{"compound": "Sm2Fe5Co12C", "space_group": "No. 12", "method": "DFT-r2SCAN", "shear modulus [GPa]": 60, "Young's modulus [GPa]": 158}
{"compound": "K3Au7", "space_group": "Cmmm", "method": "DFT-r2SCAN", "net magnetic moment [μB/atom]": 0.00}